Calculated properties

At the r2SCAN+rVV10, against HSE06's band edges level, interstitial H in MgBe31C16 (space group I-43m) shows a H⁺ interstitial formation energy at the valence band edge of 1.90 eV.
At the r2SCAN, against HSE06's band edges level, interstitial H in Y4O4TeF2 (space group R-3m) shows a H⁺ interstitial formation energy at the valence band edge of 1.66 eV.
At the r2SCAN+rVV10, against HSE06's band edges level, the H interstitial in Cd3Sn2TeI4Br4 (space group P-3m1) shows a H⁺ interstitial formation energy at the valence band edge of 1.96 eV.
According to r2SCAN, against HSE06's band edges, interstitial H in AlTaN2 (space group P63/mmc) has a H⁺ interstitial formation energy at the valence band edge of 1.49 eV.
According to r2SCAN, against HSE06's band edges, the H interstitial in Ti6Ga2O (space group Fm-3m) has a H⁺ interstitial formation energy at the valence band edge of -0.42 eV.
According to r2SCAN, against HSE06's band edges, the H interstitial in Hg2ZnS3 (space group Cmc2_1) has a H⁺ interstitial formation energy at the valence band edge of 0.14 eV.